DFT results

- GeSi6C (space group R3m), +1.6% uniaxial strain along [1-100]: BEEF-vdW density of states within about 0.2 eV of the Fermi level 0.042 states/eV per atom, energy relative to the unstrained cell 2.213 meV/atom, uniaxial stress, positive in tension 2.436 GPa
- BaZn2P2 (space group P-3m1), on the lattice of SrZn2P2: GGA-PBEsol computed smallest direct gap 0.807 eV
- SrSiAs₂ (space group I4̄2d): PET-MAD-S 1.6+D3(BJ) (machine-learned potential) bulk modulus 53 GPa
- CrB-type HfAl (space group Cmcm): PET-OMAD-S (machine-learned potential) (remark: without LO-TO splitting) highest zone-center phonon 390 cm-1
- InGa₃AlAs₂Sb₃ (space group Cm): HSE06 hole mass (harmonic mean over directions) 0.115 m_e, energy of mixing from Ga4AlAs2Sb3 and In4AlAs2Sb3 in the Cm structure 12.29 meV/atom
- Rb2CdZnAs2 (space group P-6m2): HSE06 electron effective mass 0.06 m_e
- Ga₃AlSbP₃ (space group Pm): r²SCAN mean distance from the P site to its 4 nearest neighbours 2.395 Å
- Y₆Zn₃AlGa₂ (space group Immm): r²SCAN density of states within about 0.4 eV of the Fermi level 0.561 states/eV per atom, highest zone-centre vibration of the computed cell 256.5 cm⁻¹, energy of mixing from Y2ZnAl and Y2ZnGa in the Fm-3m structure -1.293 meV/atom
- Mg2CdZn2Te5 (space group Imm2): r²SCAN hole mass (harmonic mean over directions) 0.346 m_e
- Ag₂CuSi (space group P4/mmm): MACE-MPA-0 (machine-learned potential) (remark: without LO-TO splitting) highest zone-center phonon 183 cm-1
- copper germanium selenide (space group Cmc2₁): PET-MAD-S 1.6 (machine-learned potential) elastic Debye temperature 255.1 K [observed: Cu2GeSe3 (Imm2): Debye temperature 168 K]
- Cu₃NbS₂Te₂ (space group Cmm2): PET-OMAD-S (machine-learned potential) bulk modulus 40 GPa